Simulation summary

Calculations on Mo substituting for Ti (MoTi) in TiSi2 (space group Fddd) (cell axes in order of increasing length a, b, c) with PBEsol (remark: not checked against measurements) yield a defect formation energy relative to the lowest-energy Mo site at the Ti-rich limit where a native defect becomes spontaneous of 0.00 eV, a defect formation energy relative to the lowest-energy Mo site at the Si-rich limit where a native defect becomes spontaneous of 0.00 eV and a formation energy above that of the most favorable Mo site, for chemical potentials at the middle of their allowed range of 0.00 eV.